According to DFT-r2SCAN, Ga(Mg) in trirutile-type MgBi2O6 (1/4 substitution) has a length of lattice vector a of 4.844 Å, a unit-cell edge length c of 9.799 Å, a mean dopant–neighbour distance over the 6 closest atoms of 2.015 Å and a volume change per atom of 0.441 %.

According to DFT-r2SCAN, LaZnGe (Cmcm, no. 63) has a length of lattice vector a of 4.257 Å, a unit-cell parameter b of 7.375 Å, a unit-cell edge length c of 8.843 Å, a mass density of 6.625 g/cc, an avg. NN distance rNN of 2.741 Å and an average distance from Ge to its 3 nearest neighbors of 2.458 Å.